Compound & Space group & Case & observed & Theory & Remark & Result \\
\hline
periclase (MgO) & - & (001) face, 12.6 Å film & surface energy = 1.2 J/m² (rock-salt, (001) face) & r2SCAN & - & E$_{surf}$ 1.10 J m-2 \\
orthorhombic Al$_2$In$_2$AsSb$_3$ & Amm2, #38 & - & - & PET-OMAD-S (machine-learned potential) & - & E$_f$ -0.13 eV per atom \\
wurtzite AlAs(11-20) & P6$_3$mc, #186 & 8.0 Å film & bulk AlAs (zincblende, F-43m): smallest direct gap = 3.03 eV (300 K, excitonic gap, photoluminescence) & PBE & - & calculated lowest direct band-gap energy E$_{dir}$ 1.677 eV \\
trigonal Si$_3$C$_2$Ge & P3m1, #156 & Bi-for-Ge substitution (Bi$_\text{Ge}$), 1 in 4 & - & PBEsol & doubtful & ΔE$_{sub}$ 2.17 eV \\
tetragonal Na$_2$BrCl & P4/mmm, #123 & - & - & PBE & - & compression modulus 22 GPa \\
trigonal Co$_2$Al(11-20) & P-3m1, #164 & 4.0 Å film & - & PBEsol & - & E$_{surf}$ 2.31 J m-2 \\
hexagonal TaSSe & P6$_3$mc, #186 & - & - & PBE+D3(BJ) & - & length of lattice vector a 3.362 Å; unit cell dimension c 12.05 Å; theoretical density 8.223 g/cm3; mean NN distance 2.509 Å; mean layer spacing 6.025 Å \\
hexagonal Mn$_3$Ir(10-10) & P6$_3$/mmc, #194 & 4.4 Å film & - & PBEsol & doubtful & mean NN distance 2.358 Å; film thickness (nucleus to nucleus) 2.789 Å; smallest interatomic separation 2.309 Å \\
tetragonal SiGeC$_2$ & P-4m2, #115 & - & - & CHGNet 0.3.0 (machine-learned potential) & - & compression modulus 148 GPa \\
orthorhombic CrTaO$_4$ & Cmmm, #65 & - & - & PET-OMat-S (machine-learned potential) & - & minimum optical phonon frequency ω$_{min}$ at the Γ point (imaginary modes negative) 43.55 cm-1 \\
tetragonal ZrTaC$_2$(110) & P4/mmm, #123 & 6.9 Å film & - & PBEsol & doubtful: it includes the strain energy of another functional's geometry & E$_{surf}$ 1.81 J m-2 \\
rutile SnO$_2$(100) & P4$_2$/mnm, #136 & 7.2 Å film & SnO2 (P42/mnm): electron affinity = 4.8 eV & r2SCAN & - & conduction band minimum below the vacuum level 6.12 eV \\
orthorhombic PbSn$_3$O$_8$(100) & Cmmm, #65 & 6.8 Å film & - & PBEsol & - & mean NN distance 2.030 Å; film thickness (nucleus to nucleus) 6.534 Å; smallest interatomic separation 1.982 Å \\
tetragonal YB$_2$C$_2$ & P4/mbm, #127 & Sr-for-Y substitution (Sr$_\text{Y}$), 1 in 8 & - & PBE & - & length of lattice vector a 5.357 Å; unit cell dimension c 3.634 Å; average nearest-neighbor distance at the 16-coordinate dopant site 2.782 Å; per-atom volume change ΔV/V$_0$ 1.899 % \\
orthorhombic Ga$_3$PAs$_2$ & Imm2, #44 & - & - & PBEsol & - & length of lattice vector a 3.952 Å; lattice constant b 11.85 Å; unit cell dimension c 5.579 Å; theoretical density 4.959 g/cm3; mean NN distance 2.388 Å; smallest interatomic separation 2.356 Å \\
monoclinic Pt$_2$AuAg(010) & C2/m, #12 & 7.0 Å film & - & PBEsol & - & calculated bandgap 0.00 eV \\